Calculated properties

We ran rev-vdW-DF2 on bond cleavage in Si$_{3}$H$_{8}$* giving SiH$_{3}$SiHSiH$_{3}$* + H* on Si-terminated C54-TiSi$_{2}$(111) after preadsorption of 15.4 F atoms nm⁻² (supercell area of 1.36 nm²) (remark: the layer has a lower arrangement that the search missed; the surface itself rearranges; counts from the reactant's rearranged layer; the top may be too high, as its layer is in a higher form than the reactant's; may include a further rebuilding of the surface) and found that its length of the breaking Si-H bond in the transition state is 2.01 angstrom, its magnitude of the imaginary frequency at the transition state in the rigid-slab approximation is 528 cm^-1, its Bader charge on the adsorbate in the transition state (net) is -0.05 e and its zero-point energy contribution to the forward activation barrier is -0.04 eV.